First-principles data

r2SCAN ΔSCF on r2SCAN+rVV10 geometries gives a surface Zr atom (bonded to 6 O, and to O of the adsorbate; 1.1 Å below the adsorbate-free surface's top heavy atom) beside reacted MeOH (split into CH3O (on Zr) and H (on O)) on bare, unpassivated (001) surface of the monoclinic polymorph of ZrO2 (0.93 nm⁻² coverage) (remark: its lab check passed, but had no case like this; the surface is metastable, as it has a lower form; its calibration, in a metal, may not carry over; other products may be lower; less sure for a transition metal in a compound) a BE(Zr 3d5/2) relative to E_vac of the surface prior to adsorption (single-line experimental calibration) of 187.58 eV. PBEsol on r2SCAN+rVV10 geometries gives (Zn, Nb) co-doped SrZrO3 perovskite (1 Zn and 2 Nb on Zr sites per 8 f.u.) (stress-free P-1 structure, most stable ordering found, pseudocubic frame with a ≤ b ≤ c) (remark: not checked against measurements) an average Born effective charge of Nb along the a axis of 7.23 e, an average Nb Born charge Z* parallel to b of 6.85 e, an average Born effective charge of Nb along the c axis of 6.83 e, an average Born effective charge of Zr along the a axis of 6.03 e, an average Zr Born charge Z* parallel to b of 6.04 e and an average Born effective charge of Zr along the c axis of 6.03 e. LDA predicts that wurtzite GaN with Ca on 16.7% of the cation sites and Zr on 16.7% of the cation sites ((0001) film at 0% biaxial strain, one quasi-random Ga32Ca8Zr8N48 cell, uniform polarization reversal through the layered hexagonal structure) (remark: not checked against measurements) has a transition-state energy for polarization switching, relative to the initial polar state of 309.0 meV per formula unit, a ΔE between final and initial polarization states, E_final − E_initial, with dopants kept on their original sites of -4.2 meV per formula unit and a switched charge density along c divided by two (Ps) of 114.8 μC/cm2. r2SCAN+rVV10 predicts that one Pb atom on free-standing graphene with a divacancy whose 4 rim atoms are replaced by N and O in turn (where it lands) has a net Bader charge of Pb of 1.29 e, a site-projected moment of Pb (Hirshfeld scheme) of 0.00 Bohr magnetons, a total spin magnetic moment of 0.0 Bohr magnetons, a shortest Pb-N distance of 2.32 angstrom and a shortest Pb-O distance of 2.40 angstrom. optB88-vdW//rev-vdW-DF2 gives SiHI2 adsorbed on the Si-terminated Mo3Si(110) surface pre-covered by 17.7 Mo nm⁻² (surface cell area 1.35 nm²) (remark: the same calculation in rev-vdW-DF2 missed its lab check on clean surfaces; an adsorbed state may be short-lived) an E_form (ref. HI(g), SiH4(g), H2(g)) of -4.68 eV. r2SCAN-D4/SMD//B3LYP-D4 gives the aqueous cleavage of the Si-N bond of Si(NH2)3-NH2 (a cluster model of silicon nitride) by H3PO4 with H3O⁺ (3 further explicit waters, etchant at 1 mol/L, its parts already together, associative path) (remark: this method missed its lab check) a G(TS3, Si-O forming) − G(separated reactants) at 25 °C of -90.0 kJ/mol and a G(fifth intermediate, adduct) − G(separated reactants) at 25 °C of -190.9 kJ/mol. r2SCAN+rVV10 gives a C atom (bonded to 3 H and N; one of 4 alike) of intact adsorbed W(NtBu)2(NMe2)2 on clean β-Si3N4(0001) surface (0.67 nm⁻² coverage) (remark: the surface is metastable, as it has a lower form; partly dissociated, with a bond stretched by over 18%) a shortest C-H bond distance of 1.08 angstrom, a longest C–H bond length of 1.09 angstrom, a d(C–N) of 1.49 angstrom and a height above the topmost non-hydrogen atom of the adsorbate-free surface of 1.7 angstrom. r2SCAN+rVV10 gives TDMAZ on clean Pt(111) (undissociated, 0.94 molecules/nm²) a shortest Zr(adsorbate)-Pt(surface) bond length of 2.82 angstrom, a shortest N(adsorbate)-Pt(surface) bond length of 2.09 angstrom, a largest change in Zr-N bond length on adsorption of 0.322 angstrom and a largest change in C-N bond length on adsorption of 0.025 angstrom. r2SCAN+rVV10 gives a Cl atom (bonded to W, and to 2 Cu of the surface; one of 2 alike) of intact adsorbed WCl5 on clean Cu(111) (1.14 nm⁻² coverage) (remark: may be in another magnetic state) a d(Cl–W) of 2.51 angstrom, a length of the shortest bond from chlorine to surface copper of 2.44 angstrom, a distance from Cl to the farthest surface Cu atom bonded to it of 2.47 angstrom and a height above the topmost non-hydrogen atom of the adsorbate-free surface of 2.1 angstrom. DD-r2SCAN predicts that a zinc-on-silicon substitution (Zn_Si) in 3C-SiC (space group F-43m) (net spin moment: 3 μB for charge +1, 2 μB for charge 0) (remark: such values missed their lab check) has a 0 K emission peak width (FWHM) for capture of a CBM electron by the +1 charge state of 0.35 eV. r2SCAN+rVV10//rev-vdW-DF2 predicts that Al(Me-amd)(CH3)2 on the Al-terminated Ni2Al3(10-11) slab (Me-amd: N,N'-dimethylacetamidinate) (remark: the same calculation in rev-vdW-DF2 missed its lab check on binding energies) has a Gibbs adsorption energy within the harmonic approximation at 200 °C and 10 Pa of -0.72 eV, a Gibbs adsorption energy within the harmonic approximation at 300 °C and 10 Pa of -0.37 eV and a Gibbs adsorption energy within the harmonic approximation at 400 °C and 10 Pa of -0.02 eV. PBE0-D3(BJ)//ωB97X-D3(BJ) gives the vapor-phase ligand metathesis of SiBr3CH3 with Al(CH3)3 giving SiBr2(CH3)2 and Al(CH3)2Br (remark: not checked against measurements) an activation enthalpy at 298 K relative to the separated reactants on the singlet surface of 68.0 kJ/mol. r2SCAN+rVV10 on rescaled PBEsol geometries gives the solute Au on the (110) surface of Mo (space group Im-3m) (unreconstructed, with the step along [1-11], on the vicinal (5 4 -1) surface with terraces 11.5 Å wide, one Au per 8.1 Å of step) (remark: this method missed its lab check) a terrace-to-step segregation energy (lowest-energy site on each, positive for enrichment at steps) of 0.31 eV, a change in step energy per unit length on moving Au from the terrace to the step of -38 meV/Å, a log₁₀ of the step/terrace Boltzmann population ratio per site at 25 °C (lowest-energy site of each, dilute limit) of 5.3, a log₁₀ of the step/terrace Boltzmann population ratio per site at 200 °C (lowest-energy site of each, dilute limit) of 3.3 and a log₁₀ of the step/terrace Boltzmann population ratio per site at 400 °C (lowest-energy site of each, dilute limit) of 2.4. r2SCAN+rVV10 predicts that the etch step (*Ge)3GeBr + HCl(g) → (*Ge)2GeBrCl + *GeH (HCl breaking the Ge-Ge back bond) on Ge(111) with one H on each top Ge atom (1.25 nm² surface cell) has a difference in zero-point energy between the transition state and the adsorbed state (TS minus adsorbed) of -0.07 eV, a difference in zero-point vibrational energy between the transition state and the separated reactants of -0.03 eV, a ZPE contribution to the adsorption energy of the unreacted adsorbed state of 0.04 eV and a change in zero-point energy from the separated reactants to the product of 0.05 eV. r2SCAN+rVV10 gives the reaction La-O + H2S → La-SH + H-O of one molecule with one La-O bond in La2Si2O7 in the amorphous state (single 2.41 Å bond chosen for a low TS, attacked La in LaO_7 coordination, leaving O in OSi_1La_2 coordination with angles of 97° and 121° to the bond, in the product) (remark: a learned potential made the glass; other bonds change too; the attacked bond doesn't fully break) a net atomic charge on the attacked La (Bader) of 2.23 e, an AIM charge on the departing oxygen atom of -1.48 e, a Bader charge on the S atom of the molecule of -0.61 e and a q_Bader(transferred H) of 0.60 e. PBEsol ΔSCF on r2SCAN+rVV10 geometries predicts that a surface C atom (bonded to 2 H and O, and to O of the adsorbate; 0.1 Å below the adsorbate-free surface's top heavy atom) beside reacted atomic O (turned into OH (with H from the slab, on C)) on (101) surface of α-cristobalite SiO2 with OCH3 at a coverage of 4.9 nm⁻² (0.61 nm⁻² coverage) (remark: its lab check passed, but had no case like this; other products may be lower) has a BE(C 1s) relative to E_vac of the surface prior to adsorption (single-line experimental calibration) of 292.47 eV. HSE06 on r2SCAN geometries gives an H atom (neighbours Zn at 1.58 Å (which has 3 O); nearest O at 2.69 and 2.85 Å) at an O vacancy holding one H (charge -1; as H on metal; the missing O was bonded to 2 In and 2 Zn; nearest metals Zn at 2.1 Å, In at 2.2 Å, In at 2.3 Å, Zn at 2.8 Å and Zn at 3.0 Å) in amorphous In-Zn-O with In:Zn = 1:3 (remark: such values missed their lab check, which had only other elements; a learned potential made the glass; it may ionize in a larger cell; metals trap two of the electrons, and in HSE06 such forms are almost never as stable as charge +1) a ²H NMR quadrupolar coupling parameter C_Q of 0.065 MHz and an asymmetry parameter of the nuclear quadrupole interaction of 0.06. PBEsol on HSE06 geometries gives the vacancy-scandium pair (V_Mg–Sc_Mg) in MgO (charge 0, spin 1/2, about Cs symmetry, nucleus: O with 6 Mg at 2.08 to 2.14 Å, 2.93 Å from the atom with the most spin) (remark: HSE06, which gave the structure, may spread the hole too far) an isotropic ¹⁷O hyperfine constant A_iso of -1.48 MHz, an anisotropic ¹⁷O hyperfine coupling constant b (A∥ = a + 2b) of -6.80 MHz, a ¹⁷O quadrupole coupling constant of -0.79 MHz and an integrated spin magnetization in the atom's Voronoi volume of 0.042 electrons. PBE0-D3(BJ)/SMD//B3LYP-D4 gives the aqueous cleavage of the Si-Si bond of SiF3-SiH3 (a cluster model of silicon) by HF with H3O⁺ (3 further explicit waters, etchant at 1 mol/L, its parts already together, associative path) (remark: this method missed its lab check) a Gibbs free energy barrier at 25 °C (largest rise from the reactants or any preceding minimum) of 142.3 kJ/mol and a log10(k_Eyring/s⁻¹) per bond at 25 °C with 1 mol/L pre-associated etchant of -12.1. r2SCAN + T-matrix and Boltzmann transport predicts that a nitrogen interstitial defect (N_i) in monoclinic Ga2O3 (uncharged defect with 1 unpaired spin, mean over directions) (remark: this method missed its lab check; leaves out scattering by the defect's spin or reorientation) has a n_defect for a 10% reduction in κL at room temperature of 8.4e+19 per cm³. r2SCAN + harmonic transition-state theory predicts that a Ga dangling bond with two As and one O back-bond near the Al2O3/cation-terminated In0.5Ga0.5As(001) interface (0.5 Å into the In0.5Ga0.5As from interface 1, the upper cation-terminated (001) face of In0.5Ga0.5As against Al2O3, total charge 0, reaction: among the atoms of Ga• + HCl, a step that breaks As-In, In-O, O-Al and Cl-H and forms In-O, In-Cl, Ga-H and Al-O) (remark: one path at one site in one model; a more direct path may be much lower; an end point may not be fully relaxed; only H's modes are counted; no tunnelling; not checked against measurements) has a hydrogen/deuterium rate ratio of the back reaction at 125 °C of 2.6 and a hydrogen/deuterium rate ratio of the back reaction at 400 °C of 1.9. r2SCAN on HSE06 geometries gives the tin-lanthanum pair (Sn_Hf–La_Hf) in monoclinic HfO2 (space group P21/c) (charge 0, spin 1/2, about C1 symmetry, nucleus: Hf with 7 O at 2.03 to 2.21 Å, 2.18 Å from the atom with the most spin) (remark: the isotropic part lacks core polarization) an isotropic hyperfine coupling constant of ¹⁷⁷Hf of -10.3 MHz and a ¹⁷⁷Hf dipolar HFC A_dip (A∥ = A_iso + 2A_dip) of -0.55 MHz. r2SCAN gives a Ga atom (bonded to 4 O; 3.27 Å from the defect) at interstitial H (charge -1; as H on metal; nearest metals In at 1.8 Å, In at 1.9 Å, Zn at 3.0 Å, In at 3.2 Å and Ga at 3.2 Å) in amorphous In-Ga-Zn-O (In:Ga:Zn = 3:2:1) (remark: not checked against measurements; a learned potential made the glass; usually not the lowest form at this charge; includes a lasting rearrangement of the glass; without the cell's charged background, about 0.2 eV higher per unit of positive charge; with the core hole its sign may differ) an initial-state Ga 1s core-level binding energy shift relative to the Ga average in the defect-free film of -0.09 eV and a ΔEB(Ga 1s, initial state) with respect to the same site in the defect-free cell of -0.08 eV. HSE06 ΔSCF gives a Si atom (bonded to 1 H at 1.66 Å, 3 Si at 2.32 to 2.33 Å and 1 Ge at 2.57 Å; bonded to the added H; 8.0 Å into the Si0.75Ge0.25 from the other interface) at interstitial H (charge -1; 8.9 Å into the Si0.75Ge0.25 from the interface) in a stack of SiO2 on Si0.75Ge0.25(001) strained to Si (remark: atoms' shifts narrowly missed their lab check; one small model of the interface; the alloy is an ordered stand-in; the frozen core made Si's shifts 12% too large in test molecules) a Si 2p binding energy shift referenced to the average in the interior of defect-free Si0.75Ge0.25 of -0.48 eV. LAK ΔSCF on r2SCAN geometries gives an O atom (of a hydroxyl; neighbours Zn at 1.99 Å (which has 4 O), Zn at 2.01 Å (4 O), Zn at 2.18 Å (3 O); H at 0.992 Å; 0.99 Å from the defect) at interstitial H (charge -1; as a hydroxyl; nearest metals Zn at 2.3 Å, Zn at 2.5 Å, Zn at 2.6 Å, Zn at 2.6 Å and Ga at 2.8 Å) in amorphous Ga-Zn-O with Ga:Zn = 1:1 (remark: a learned potential made the glass; metals trap two of the electrons; without the cell's charged background, about 0.2 eV higher per unit of positive charge) an O 1s BE shift vs. mean O BE of the defect-free film of 0.35 eV. ωB97X-D3(BJ) predicts that the reactant complex of the gas-phase protolysis MoCp2Cl2 + HCl → MoCpCl3 + CpH (multiplicity: singlet) has a d(H–C) for the bond formed by the reaction of 3.06 angstrom and a H-C Mayer bond order (bond formed by the reaction) of 0.00. rev-vdW-DF2 gives an adlayer of iPr-dad on Al-terminated NiAl(100) (1.49 nm² cell, iPr-dad: 1,4-diisopropyl-1,4-diazabutadiene) (remark: not checked against measurements; a forced packing, past saturation) an E_ads per adsorbate at 2.7 nm⁻² (average, negative = bound) of -2.49 eV. HSE06 predicts that the hydrogen-zirconium pair (H_i–Zr_Al) in α-Al2O3 (ground-state configuration in each charge state) (remark: not checked against measurements) has a defect relaxation volume for q = 0 of 13.1 Å³, a slope of the defect formation energy versus biaxial strain in the (001) plane (tensile positive) for charge state 0 of -434 meV/% and a slope of defect formation energy vs. axial tensile strain, uniaxial stress in the [100] direction, q = 0 of -152 meV/%. vdW-DF2 gives AsH3 adsorption on the pristine TiN(111) slab with Ti termination (coverage 1.08 per nm², reacted: split into As (on Ti) and 3 × H (on Ti), 3 As-H bonds opened) (remark: the same calculation in r2SCAN+rVV10 missed its lab check; other products may be lower) an adsorption energy of the reacted state relative to the gas-phase molecule (negative if exothermic) of -6.71 eV. DD-r2SCAN + one-dimensional multiphonon theory with HSE06 coupling predicts that the vacancy-sodium pair (V_O–Na_Zn) in ZnO (net spin moment: 0 μB for charge +1, 1 μB for charge 0) (remark: one charge is never the lowest (negative U); from an extrapolated curve; other routes probably dominate; near or past the s-wave limit, so it only shows fast capture; such values missed their lab check badly, and real capture can be far faster) has a direct MPE electron capture cross section at room temperature (initial charge +1) of 2.6e-13 cm². r2SCAN predicts that an O atom (bonded to 3 In and 1 Ga; 2.51 Å from the defect) at an O vacancy holding one H (charge +1; as H on metal; the missing O was bonded to 3 In and 1 Ga; nearest metals In at 2.2 Å, In at 2.2 Å, In at 2.2 Å, Ga at 2.3 Å and Ga at 4.0 Å) in amorphous In-Ga-O with In:Ga = 2:1 (remark: such values missed their lab check; a learned potential made the glass) has a ¹⁷O quadrupolar coupling constant C_Q of 3.11 MHz and an asymmetry parameter of the nuclear quadrupole interaction of 0.81. RPBE ΔSCF on r2SCAN+rVV10 geometries predicts that an N atom (bonded to 2 C and Hf; N-C 1.45 Å, N-Hf 2.09 Å) of intact adsorbed HfCp(NMe2)3 on O-covered Ir(111) (0.25 ML, fcc sites, 2×2) (0.98 nm⁻² coverage) (remark: not checked against measurements; the hole is probably overscreened in this small cell; a charge-transfer final state, so the main line may lie higher) has a core-level N 1s binding-energy shift (relative to N bonded to 2 C and Hf in gaseous HfCp(NMe2)3, a mean over 3 such atoms, after adding the adsorbate-free surface's work function) of 0.03 eV.